{"formula": "PtNiGeSi(110) surface", "sg": "P4mm, No. 99", "case": "7.0 Å thick layer", "xc": "DFT-PBEsol", "average nearest-neighbor distance [Å]": 2.417, "slab thickness between the outermost nuclei [Å]": 4.802, "minimum interatomic distance [Å]": 2.363}
{"formula": "TiPtSe2Te2", "sg": "Pm, No. 6", "case": "sheet, 1-layer slab", "xc": "rev-vdW-DF2", "remark": "doubtful", "E_vac − EF [eV]": 4.49}
{"formula": "RbLuSe2(11-20) surface", "sg": "R-3m, No. 166", "case": "4.2 Å thick layer", "xc": "PBE+D3(BJ)", "E_vac − E_CBM [eV]": 2.51}
{"formula": "B2NP(11-20) surface", "sg": "R3m, No. 160", "case": "7.2 Å thick layer", "xc": "DFT (LDA)", "remark": "doubtful: it includes the strain energy of another functional's geometry", "surface energy σ [J/m²]": 0.91}
{"formula": "germanium selenide (GeSe)", "case": "sheet", "xc": "DFT-PBEsol", "E_vac − E_CBM [eV]": 3.43}
{"formula": "zinc silicon nitride (ZnSiN2)", "sg": "Cm, No. 8", "case": "biaxially strained by +3% in the ordered crystal's own (11-20) plane", "xc": "DFT (LDA)", "computed widest gap in the density of states around EF [eV]": 0.461, "computed E_gap (HOMO-LUMO) [eV]": 0.461}
{"formula": "FeNi2Pt", "sg": "P4/mmm, No. 123", "xc": "PET-OMat-S (machine-learned potential)", "alloy formation enthalpy from the Pm-3m parent compounds FeNi3 and FePt3 [meV per atom]": -46.17}
{"formula": "CdHgZn3S5(11-20) surface", "sg": "R3m, No. 160", "case": "3.9 Å thick layer", "xc": "PET-OMAD-S (machine-learned potential)", "surface energy σ [J/m²]": 0.30}